Calculated properties

Compound, Space group, Case, Theory, Computed band gap [eV], expt.
cubic perovskite HfO₃Sr, -, -, PBEsol, 3.72, band gap 6.1 eV (cubic perovskite)
B₂CNi₂Y, #139, +3% biaxial strain in the (110) plane, r2SCAN, 0.00, "unstrained B2CNi2Y (I4/mmm): band gap 0 eV (a metal, no gap)"
Ge2O3H2, R-3, +1.5% shear strain between [11-20] and [1-100], LDA, 4.33, -
O₉Pb₃Ti₂Zr, #65, at 4.5 GPa, PBEsol, 1.99, -
InP, -, -1% biaxial strain in the (001) plane, GW (G0W0@LDA), 1.29, "unstrained InP (cubic (-43m), F-43m): band gap 1.35 eV"
I₂Mg, #166, -1.5% biaxial strain in the (0001) plane, PBEsol+D3(BJ), 2.99, -
S₂Sb₂Se, -, two-dimensional crystal, HSE06, 2.57, -
AsB₆, #166, -, HSE06, 3.38, band gap 3.47 eV